compound & space group & system & theory & avg. NN distance r$_{NN}$ [Å] & slab thickness d between the centres of the outermost atoms [Å] & minimum atomic pair distance r$_{min}$ [Å] \\
\hline
Mg$_{2}$HfGa$_{5}$ & I4/mmm, tetragonal & (100) slab, 8.0 Å film & DFT-r2SCAN & 2.849 & 6.842 & 2.773 \\
CaPdAuGa$_{2}$ & P4/nmm, tetragonal & (100) slab, 8.4 Å film & DFT-r2SCAN & 2.638 & 6.630 & 2.450 \\